Within LDA, full-Heusler ZrCo2Ga in Fm-3m (+2% biaxial strain in the (001) plane, other dimensions held) is found to have an orbital moment of the most magnetic element of 0.021 μB, an energy relative to the unstrained cell of 12.74 meV/atom and a mean in-plane stress, positive in tension of 7.856 GPa.

Within GGA-PBEsol, tetragonal Al2Co3Mn in P4/mmm, no. 123 is found to have an orbital moment of the most magnetic element of 0.012 μB, a Poisson's ratio (Hill average) of 0.260, a longitudinal speed of sound in a polycrystal of 7.107 km/s, a transverse speed of sound in a polycrystal of 4.048 km/s and an elastic Debye temperature of 598.5 K.